Calculated properties

Calculations on La on In's site in zinc-blende InAs (F-43m) (neutral, 1e20 defects/cm³) with PBEsol (partly with r²SCAN force constants) + T-matrix and Boltzmann transport (remark: the same calculation in r2SCAN missed its lab check; from a small supercell, whose images affect the defect strongly; the host's gap nearly or wholly closes in this functional) yield a mean phonon scattering rate at 0.5 THz due solely to defect-induced IFC changes of 2.0 ns⁻¹, a mean phonon scattering rate at 1 THz due solely to defect-induced IFC changes of 110 ns⁻¹, a mean phonon scattering rate at 1.5 THz due solely to defect-induced IFC changes of 60 ns⁻¹ and a mean phonon scattering rate at 2 THz due solely to defect-induced IFC changes of 42 ns⁻¹. Calculations on a substitutional W impurity at the Ga site in β-gallium sesquioxide (octahedral Ga site, charge state +2, 1 unpaired electron, no phonon–free-carrier scattering, 1×10²⁰ cm⁻³) with HSE06 (partly with r²SCAN force constants) + T-matrix and Boltzmann transport (remark: the same calculation in r2SCAN missed its lab check on dopants that give free carriers; the defect's scattering is probably a little low; leaves out scattering by the defect's spin or reorientation) yield a mean phonon scattering rate at 1.5 THz due solely to defect-induced IFC changes of 1.7 ns⁻¹, a mean phonon scattering rate at 2 THz due solely to defect-induced IFC changes of 13 ns⁻¹, a mean phonon scattering rate at 3 THz due solely to defect-induced IFC changes of 85 ns⁻¹, a mean phonon scattering rate at 4 THz due solely to defect-induced IFC changes of 71 ns⁻¹ and a mean phonon scattering rate at 6 THz due solely to defect-induced IFC changes of 67 ns⁻¹. Calculations on a substitutional Y impurity at the Si site in zinc-blende carborundum (defect conc. 1E20/cm3, q = +1, 2 unpaired e⁻, excl. free-carrier scattering) with HSE06 (partly with r²SCAN force constants) + T-matrix and Boltzmann transport (remark: the same calculation in r2SCAN missed its lab check on dopants that give free carriers; the defect's scattering is probably a little low; leaves out scattering by the defect's spin or reorientation; from a small supercell, whose images affect the defect strongly) yield a mean phonon scattering rate at 2 THz due solely to defect-induced IFC changes of 1.2 ns⁻¹, a mean phonon scattering rate at 3 THz due solely to defect-induced IFC changes of 11 ns⁻¹, a mean phonon scattering rate at 4 THz due solely to defect-induced IFC changes of 210 ns⁻¹, a mean phonon scattering rate at 6 THz due solely to defect-induced IFC changes of 250 ns⁻¹, a mean phonon scattering rate at 8 THz due solely to defect-induced IFC changes of 130 ns⁻¹ and a mean phonon scattering rate at 12 THz due solely to defect-induced IFC changes of 82 ns⁻¹. With HSE06 (partly with r²SCAN force constants) + T-matrix and Boltzmann transport, we obtain for a substitutional Re impurity at the Ga site in wurtzite gallium mononitride (P63mc) (defect conc. 1E20/cm3, q = +2, 2 unpaired e⁻, excl. free-carrier scattering) (remark: the same calculation in r2SCAN missed its lab check on dopants that give free carriers; the defect's scattering is probably a little low; leaves out scattering by the defect's spin or reorientation; from a small supercell, whose images affect the defect strongly) a mean phonon scattering rate at 1 THz due solely to defect-induced IFC changes of 0.042 ns⁻¹, a mean phonon scattering rate at 1.5 THz due solely to defect-induced IFC changes of 0.22 ns⁻¹, a mean phonon scattering rate at 2 THz due solely to defect-induced IFC changes of 0.74 ns⁻¹, a mean phonon scattering rate at 3 THz due solely to defect-induced IFC changes of 4.6 ns⁻¹, a mean phonon scattering rate at 4 THz due solely to defect-induced IFC changes of 36 ns⁻¹ and a mean phonon scattering rate at 6 THz due solely to defect-induced IFC changes of 43 ns⁻¹. Calculations on a substitutional Al impurity at the Zn site in zinc-blende ZnTe (charge state +1, free-carrier scattering neglected, defect concentration 1 × 10²⁰ cm⁻³) with r²SCAN + T-matrix and Boltzmann transport (remark: this method missed its lab check on dopants that give free carriers; the defect's scattering is probably a little low) yield a mean phonon scattering rate at 0.5 THz due solely to defect-induced IFC changes of 0.014 ns⁻¹, a mean phonon scattering rate at 1 THz due solely to defect-induced IFC changes of 0.31 ns⁻¹, a mean phonon scattering rate at 1.5 THz due solely to defect-induced IFC changes of 4.5 ns⁻¹ and a mean phonon scattering rate at 2 THz due solely to defect-induced IFC changes of 12 ns⁻¹. With PBEsol (partly with r²SCAN force constants) + T-matrix and Boltzmann transport, we obtain for a substitutional La impurity at the Al site in zinc-blende aluminum monophosphide (F-43m) (with 1 × 10²⁰ cm⁻³ of charge-neutral defects) (remark: the same calculation in r2SCAN missed its lab check; from a small supercell, whose images affect the defect strongly) a mean phonon scattering rate at 1 THz due solely to defect-induced IFC changes of 3.9 ns⁻¹, a mean phonon scattering rate at 1.5 THz due solely to defect-induced IFC changes of 180 ns⁻¹, a mean phonon scattering rate at 2 THz due solely to defect-induced IFC changes of 170 ns⁻¹, a mean phonon scattering rate at 3 THz due solely to defect-induced IFC changes of 100 ns⁻¹, a mean phonon scattering rate at 4 THz due solely to defect-induced IFC changes of 79 ns⁻¹ and a mean phonon scattering rate at 6 THz due solely to defect-induced IFC changes of 53 ns⁻¹. Calculations on a substitutional Bi impurity at the Si site in β-trisilicon tetranitride (P63/m) (q = -1, Bi relaxed off-site to a vacancy–interstitial-like geometry, no electron–phonon scattering, defect density 1e20 cm⁻³) with r²SCAN + T-matrix and Boltzmann transport (remark: this method missed its lab check on dopants that give free carriers; the defect's scattering is probably a little low; this method makes the pure crystal's conductivity far too high) yield a mean phonon scattering rate at 2 THz due solely to defect-induced IFC changes of 1.4 ns⁻¹, a mean phonon scattering rate at 3 THz due solely to defect-induced IFC changes of 21 ns⁻¹, a mean phonon scattering rate at 4 THz due solely to defect-induced IFC changes of 24 ns⁻¹, a mean phonon scattering rate at 6 THz due solely to defect-induced IFC changes of 190 ns⁻¹, a mean phonon scattering rate at 8 THz due solely to defect-induced IFC changes of 190 ns⁻¹ and a mean phonon scattering rate at 12 THz due solely to defect-induced IFC changes of 170 ns⁻¹. Calculations on B on In's site in ZnInGaO4 (R3m) (ordered model, neutral, B relaxed off the site, like an interstitial beside a vacancy, 1e20 defects/cm³) with r²SCAN + T-matrix and Boltzmann transport (remark: this method missed its lab check; the real, disordered material conducts heat much less well) yield a mean phonon scattering rate at 1.5 THz due solely to defect-induced IFC changes of 11 ns⁻¹. Calculations on N in an interstitial position in zinc-blende Ge0.5Si0.5 (F-43m) (modeled as ordered, q = +1 defects at 1E20/cm³, no phonon scattering by electrons or holes) with HSE06 (partly with r²SCAN force constants) + T-matrix and Boltzmann transport (remark: the same calculation in r2SCAN missed its lab check on dopants that give free carriers; rough, as its electronic state depends on the k-points; the real, disordered material conducts heat much less well) yield a mean phonon scattering rate at 0.5 THz due solely to defect-induced IFC changes of 0.054 ns⁻¹, a mean phonon scattering rate at 1 THz due solely to defect-induced IFC changes of 1.4 ns⁻¹, a mean phonon scattering rate at 1.5 THz due solely to defect-induced IFC changes of 36 ns⁻¹, a mean phonon scattering rate at 2 THz due solely to defect-induced IFC changes of 60 ns⁻¹, a mean phonon scattering rate at 3 THz due solely to defect-induced IFC changes of 62 ns⁻¹ and a mean phonon scattering rate at 4 THz due solely to defect-induced IFC changes of 61 ns⁻¹. Calculations on a substitutional H impurity at the O site in α-aluminum(III) oxide (spin-1/2 defects of charge -2 at 1×10²⁰ cm⁻³, off-site H in a vacancy-interstitial-type geometry, free-carrier scattering omitted) with HSE06 (partly with r²SCAN force constants) + T-matrix and Boltzmann transport (remark: the same calculation in r2SCAN missed its lab check on dopants that give free carriers; the defect's scattering is probably a little low; leaves out scattering by the defect's spin or reorientation) yield a mean phonon scattering rate at 2 THz due solely to defect-induced IFC changes of 5.5 ns⁻¹, a mean phonon scattering rate at 3 THz due solely to defect-induced IFC changes of 65 ns⁻¹, a mean phonon scattering rate at 4 THz due solely to defect-induced IFC changes of 260 ns⁻¹, a mean phonon scattering rate at 6 THz due solely to defect-induced IFC changes of 220 ns⁻¹, a mean phonon scattering rate at 8 THz due solely to defect-induced IFC changes of 190 ns⁻¹ and a mean phonon scattering rate at 12 THz due solely to defect-induced IFC changes of 220 ns⁻¹. Calculations on Al in an interstitial position in periclase (magnesium monoxide) (charge state +1, free-carrier scattering neglected, defect concentration 1 × 10²⁰ cm⁻³) with HSE06 (partly with r²SCAN force constants) + T-matrix and Boltzmann transport (remark: the same calculation in r2SCAN missed its lab check on dopants that give free carriers; the defect's scattering is probably a little low) yield a mean phonon scattering rate at 2 THz due solely to defect-induced IFC changes of 13 ns⁻¹, a mean phonon scattering rate at 3 THz due solely to defect-induced IFC changes of 120 ns⁻¹, a mean phonon scattering rate at 4 THz due solely to defect-induced IFC changes of 370 ns⁻¹, a mean phonon scattering rate at 6 THz due solely to defect-induced IFC changes of 320 ns⁻¹, a mean phonon scattering rate at 8 THz due solely to defect-induced IFC changes of 310 ns⁻¹ and a mean phonon scattering rate at 12 THz due solely to defect-induced IFC changes of 320 ns⁻¹. Calculations on a substitutional H impurity at the N site in boron nitride (F-43m) (charge state 0, optimized geometry with off-center H, 1E20 defects/cc) with r²SCAN + T-matrix and Boltzmann transport (remark: this method missed its lab check) yield a mean phonon scattering rate at 3 THz due solely to defect-induced IFC changes of 1.6 ns⁻¹, a mean phonon scattering rate at 4 THz due solely to defect-induced IFC changes of 12 ns⁻¹, a mean phonon scattering rate at 6 THz due solely to defect-induced IFC changes of 180 ns⁻¹, a mean phonon scattering rate at 8 THz due solely to defect-induced IFC changes of 41 ns⁻¹, a mean phonon scattering rate at 12 THz due solely to defect-induced IFC changes of 190 ns⁻¹ and a mean phonon scattering rate at 16 THz due solely to defect-induced IFC changes of 130 ns⁻¹. Calculations on substitutional Mo in diamond cubic elemental silicon (q = -1, S = 1/2, n_def = 1 × 10²⁰ cm⁻³, no scattering by free electrons or holes) with r²SCAN + T-matrix and Boltzmann transport (remark: this method missed its lab check on dopants that give free carriers; leaves out scattering by the defect's spin or reorientation; sensitive to a small gap between the defect's levels) yield a mean phonon scattering rate at 1 THz due solely to defect-induced IFC changes of 0.13 ns⁻¹, a mean phonon scattering rate at 1.5 THz due solely to defect-induced IFC changes of 0.66 ns⁻¹, a mean phonon scattering rate at 2 THz due solely to defect-induced IFC changes of 2.1 ns⁻¹, a mean phonon scattering rate at 3 THz due solely to defect-induced IFC changes of 24 ns⁻¹, a mean phonon scattering rate at 4 THz due solely to defect-induced IFC changes of 150 ns⁻¹ and a mean phonon scattering rate at 6 THz due solely to defect-induced IFC changes of 99 ns⁻¹. Calculations on P in an interstitial position in diamond-cubic germanium (Fd-3m) (charge state -1, free-carrier scattering neglected, defect concentration 1 × 10²⁰ cm⁻³) with HSE06 (partly with r²SCAN force constants) + T-matrix and Boltzmann transport (remark: the same calculation in r2SCAN missed its lab check on dopants that give free carriers; rough, as its electronic state depends on the k-points; rough, as an atom is too loosely held to be harmonic) yield a mean phonon scattering rate at 0.5 THz due solely to defect-induced IFC changes of 0.045 ns⁻¹, a mean phonon scattering rate at 1 THz due solely to defect-induced IFC changes of 0.90 ns⁻¹, a mean phonon scattering rate at 1.5 THz due solely to defect-induced IFC changes of 19 ns⁻¹, a mean phonon scattering rate at 2 THz due solely to defect-induced IFC changes of 100 ns⁻¹, a mean phonon scattering rate at 3 THz due solely to defect-induced IFC changes of 70 ns⁻¹ and a mean phonon scattering rate at 4 THz due solely to defect-induced IFC changes of 34 ns⁻¹. With HSE06 (partly with r²SCAN force constants) + T-matrix and Boltzmann transport, we obtain for a substitutional Ta impurity at the Al site in cubic aluminium arsenide (charge state +2, free-carrier scattering neglected, defect concentration 1 × 10²⁰ cm⁻³) (remark: the same calculation in r2SCAN missed its lab check on dopants that give free carriers; the defect's scattering is probably a little low; from a small supercell, whose images affect the defect strongly) a mean phonon scattering rate at 0.5 THz due solely to defect-induced IFC changes of 0.034 ns⁻¹, a mean phonon scattering rate at 1 THz due solely to defect-induced IFC changes of 0.61 ns⁻¹, a mean phonon scattering rate at 1.5 THz due solely to defect-induced IFC changes of 3.8 ns⁻¹, a mean phonon scattering rate at 2 THz due solely to defect-induced IFC changes of 16 ns⁻¹, a mean phonon scattering rate at 3 THz due solely to defect-induced IFC changes of 56 ns⁻¹ and a mean phonon scattering rate at 4 THz due solely to defect-induced IFC changes of 64 ns⁻¹. Calculations on a substitutional Ce impurity at the Al site in 2H-aluminium nitride (neutral charge state, 1 unpaired electron, defect concentration 1 × 10²⁰ cm⁻³) with PBEsol (partly with r²SCAN force constants) + T-matrix and Boltzmann transport (remark: the same calculation in r2SCAN missed its lab check; leaves out scattering by the defect's spin or reorientation; sensitive to a small gap between the defect's levels) yield a mean phonon scattering rate at 2 THz due solely to defect-induced IFC changes of 1.2 ns⁻¹, a mean phonon scattering rate at 3 THz due solely to defect-induced IFC changes of 8.3 ns⁻¹, a mean phonon scattering rate at 4 THz due solely to defect-induced IFC changes of 50 ns⁻¹, a mean phonon scattering rate at 6 THz due solely to defect-induced IFC changes of 170 ns⁻¹, a mean phonon scattering rate at 8 THz due solely to defect-induced IFC changes of 98 ns⁻¹ and a mean phonon scattering rate at 12 THz due solely to defect-induced IFC changes of 36 ns⁻¹. Calculations on C in an interstitial position in wurtzite zinc monoxide (q = +1, S = 1/2, n_def = 1 × 10²⁰ cm⁻³, no scattering by free electrons or holes) with HSE06 (partly with r²SCAN force constants) + T-matrix and Boltzmann transport (remark: the same calculation in r2SCAN missed its lab check on dopants that give free carriers; the defect's scattering is probably a little low; leaves out scattering by the defect's spin or reorientation; from a small supercell, whose images affect the defect strongly; rough, as an atom is too loosely held to be harmonic) yield a mean phonon scattering rate at 1.5 THz due solely to defect-induced IFC changes of 3.9 ns⁻¹, a mean phonon scattering rate at 2 THz due solely to defect-induced IFC changes of 29 ns⁻¹, a mean phonon scattering rate at 3 THz due solely to defect-induced IFC changes of 75 ns⁻¹ and a mean phonon scattering rate at 4 THz due solely to defect-induced IFC changes of 70 ns⁻¹. With PBEsol (partly with r²SCAN force constants) + T-matrix and Boltzmann transport, we obtain for a substitutional Cr impurity at the Ga site in ZB gallium monoarsenide (neutral defect with 3 unpaired electrons, concentration 1 × 10²⁰ cm⁻³) (remark: the same calculation in r2SCAN missed its lab check; leaves out scattering by the defect's spin or reorientation; rough, as its electronic state depends on the k-points) a mean phonon scattering rate at 0.5 THz due solely to defect-induced IFC changes of 3.0 ns⁻¹, a mean phonon scattering rate at 1 THz due solely to defect-induced IFC changes of 420 ns⁻¹, a mean phonon scattering rate at 1.5 THz due solely to defect-induced IFC changes of 56 ns⁻¹, a mean phonon scattering rate at 2 THz due solely to defect-induced IFC changes of 46 ns⁻¹, a mean phonon scattering rate at 3 THz due solely to defect-induced IFC changes of 42 ns⁻¹ and a mean phonon scattering rate at 4 THz due solely to defect-induced IFC changes of 8.5 ns⁻¹.